Computed values

When Ta$_3$Co$_2$Si (space group Fd-3m, #227) is calculated with r2SCAN meta-GGA, the volumetric mass density is 13.39 g/cm3, the energy relative to the most stable decomposition products is 71 meV/atom, the cohesive energy is 6.70 eV per atom and the density of states at the Fermi level is 0.74 per eV per atom.